{"compound": "orthorhombic Sr2ScPt4Zn3", "space_group": "#21", "system": "Cu_Zn (5-fold site), substitution level 1/9", "method": "HSE", "density of states within about 0.4 eV of the Fermi energy [states/eV per atom]": 0.354}
{"compound": "rhombohedral Li2MgZnN2", "space_group": "#160", "system": "(11-20) facet, 6.9 Å slab", "method": "HSE", "E_vac − E_CBM [eV]": 2.06}
{"compound": "hexagonal LiAgC2", "space_group": "#187", "system": "(11-20) facet, 5.6 Å slab", "method": "HSE", "calculated band-gap energy [eV]": 3.06}
{"compound": "monoclinic Lu2Cu2Co2As3P", "space_group": "#5", "method": "r²SCAN", "avg. distance from P to its 5 NNs [Å]": 2.259, "avg. distance from As to its 5 NNs [Å]": 2.389}
{"compound": "rhombohedral ordered Mg0.2Cd0.8S", "space_group": "#160", "method": "HSE", "calculated band-gap energy [eV]": 2.39}
{"compound": "monoclinic Ir3PtGe4", "space_group": "#6", "system": "Sb_Ge (next to 4 Ir and 2 Pt), substitution level 1/16", "method": "vdW-DF-cx", "remark": "doubtful: it includes the strain energy of another functional's geometry", "energy of substitution [eV]": 0.37}
{"compound": "cubic Mg4Rh8AlSi3", "space_group": "#221", "method": "HSE", "mean atomic volume [Å3/atom]": 13.2}
{"compound": "orthorhombic Ga2Al2PAs3", "space_group": "#38", "system": "neutral V_As (site 1 of 2), 32-atom supercell", "method": "HSE", "remark": "doubtful: the run may have ended in a false, metastable or unconverged electronic or spin state", "calculated largest energy gap near the Fermi level [eV]": 0.516, "net magnetic moment of the simulation cell (spin only) [Bohr magnetons]": 0.000, "largest atomic spin magnetic moment [Bohr magnetons]": 0.000}
{"compound": "monoclinic Hg2MgZn3SSe5", "space_group": "#8", "method": "r²SCAN", "mean atomic volume [Å3/atom]": 24.9}
{"compound": "cubic ZrCd3", "space_group": "#221", "system": "(111) facet, 15.0 Å slab", "method": "HSE03", "remark": "doubtful: it includes the strain energy of another functional's geometry", "surface energy [J/m2]": 1.08}
{"compound": "tetragonal Sc2GeO5", "space_group": "#141", "method": "r²SCAN", "D_calc [g/cm³]": 3.798, "⟨d_NN⟩ [Å]": 1.890, "lattice parameter a [Å]": 5.745, "length of lattice vector c [Å]": 12.85, "avg. distance from Ge to its 4 NNs [Å]": 1.750}
{"compound": "tetragonal Fe2Al", "space_group": "#141", "system": "(001) facet, 22.3 Å slab", "method": "GGA-PBEsol", "surface energy [J/m2]": 1.92}
{"compound": "orthorhombic CdHgZn2Se4", "space_group": "#25", "system": "neutral V_Zn, 32-atom supercell", "method": "HSE", "calculated largest energy gap near the Fermi level [eV]": 1.369, "calculated occupied-unoccupied gap [eV]": 0.000}
{"compound": "Ca3UO6", "space_group": "R-3", "system": "Cu substituting for Ca, 1 in 12", "method": "BEEF-vdW", "net magnetic moment of the simulation cell (spin only) [Bohr magnetons]": 1, "largest atomic spin magnetic moment [Bohr magnetons]": 0.539}
{"compound": "tetragonal GaAl6As7", "space_group": "#119", "system": "neutral V_As (site 2 of 4), 28-atom supercell", "method": "r²SCAN", "average nearest-neighbor outward relaxation at the defect site [Å]": -0.148, "maximum host-atom displacement [Å]": 0.895}
{"compound": "tetragonal Sc3CoAu2", "space_group": "#123", "system": "Zn_Au, 25% Zn-doped", "method": "HSE", "density of states within about 0.4 eV of the Fermi energy [states/eV per atom]": 0.431, "spin polarization around the Fermi energy [%]": 15.42, "largest atomic spin magnetic moment [Bohr magnetons]": 1.624}
{"compound": "2H-MoSe2", "system": "Hf_Mo, substitution level 1/8", "method": "r²SCAN", "remark": "doubtful: it includes the strain energy of another functional's geometry", "energy of substitution [eV]": -0.57}
{"compound": "Ca2ZnNAs", "space_group": "P4/mmm", "system": "Sn substituting for As, 1 in 6", "method": "r²SCAN", "energy of substitution [eV]": 1.66}
{"compound": "trigonal PdAuCuSn2", "space_group": "#156", "system": "(11-20) facet, 6.6 Å slab", "method": "GGA-PBEsol", "remark": "doubtful", "density of states within about 0.2 eV of the Fermi energy [states/eV per atom]": 0.489}
{"compound": "orthorhombic ordered Mg0.5Cd0.5Te", "space_group": "#26", "system": "(110) facet, 11.9 Å slab", "method": "r²SCAN+D4", "surface energy [J/m2]": 0.37}
{"compound": "Zn6S3Se2Te", "space_group": "Cm", "system": "neutral Te-on-Se antisite (site 1 of 2), 36-atom cell, from the pure elements", "method": "HSE", "ΔE_f [eV]": 0.78}
{"compound": "tetragonal SrB2C2", "space_group": "#140", "system": "(100) facet, 10.8 Å slab", "method": "HSE", "E_vac − E_CBM [eV]": 3.01}
{"compound": "Sr2BiF2", "space_group": "I4/mmm", "system": "neutral Bi vacancy, 25-atom cell, from the pure elements", "method": "r²SCAN+D4+SOC", "ΔE_f [eV]": 1.49}
{"compound": "tetragonal TiAg3Zn12", "space_group": "#123", "method": "PET-OMAD-S (machine-learned potential)", "B_0 [GPa]": 100}
{"compound": "monoclinic Ca6Si2O", "space_group": "#14", "system": "Sr_Ca (site 1 of 3), substitution level 1/24", "method": "r²SCAN", "lattice parameter a [Å]": 6.778, "cell parameter along the b axis [Å]": 6.912, "length of lattice vector c [Å]": 11.81, "mean separation between the doped site and its nearest neighbour (NN) [Å]": 2.532, "relative change in volume per atom [%]": 1.136}
{"compound": "orthorhombic Zn3Ga2Si3N8", "space_group": "#35", "system": "neutral V_N (next to 1 Ga and 3 Si), pure-element reservoirs, 32-atom supercell", "method": "r²SCAN+D4", "ΔE_f [eV]": 5.59}
{"compound": "orthorhombic HfPb5O8", "space_group": "#66", "system": "dopants close together", "method": "PET-OMat-S (machine-learned potential)", "energy change ΔE on forming the pair from isolated defects [eV]": -0.342}
{"compound": "wurtzite-derived Zn2PN3", "system": "Ni_P, 25% Ni-doped", "method": "r²SCAN", "lattice parameter a [Å]": 9.324, "cell parameter along the b axis [Å]": 5.419, "length of lattice vector c [Å]": 5.044, "mean dopant-site bond length (CN = 4) [Å]": 1.819, "relative change in volume per atom [%]": 1.691}
{"compound": "monoclinic TiSn2Pt2Se10", "space_group": "#12", "system": "atomically thin sheet, 1 layer thick", "method": "rVV10", "remark": "doubtful: the gap is so narrow that the bands may be crossed or inverted", "calculated lowest direct bandgap [eV]": 0.469}
{"compound": "ZrTi3Co4Ge4", "space_group": "Cm", "method": "PET-OMat-S (machine-learned potential)", "arithmetic mean of the Voigt and Reuss shear moduli [GPa]": 58.59, "Young's modulus (Voigt–Reuss–Hill average) [GPa]": 154.1, "maximum phonon frequency at Γ (simulation cell) [cm^-1]": 282.7, "E_mix (ref. TiCoGe and ZrCoGe, both P63mc) [meV/atom]": 8.207, "Poisson's ratio from the Hill-averaged bulk and shear moduli": 0.315, "isotropic aggregate V_P [km s⁻¹]": 5.487}
{"compound": "orthorhombic ordered AgTe0.5S0.5", "space_group": "#36", "system": "(100) facet, 11.1 Å slab", "method": "DFT-LDA", "ionization potential (IP) [eV]": 5.03}
{"compound": "monoclinic MgCd4Zn3S8", "space_group": "#6", "system": "In_Cd (site 3 of 4), substitution level 1/8", "method": "HSE", "remark": "doubtful: it includes the strain energy of another functional's geometry", "energy of substitution [eV]": 1.27}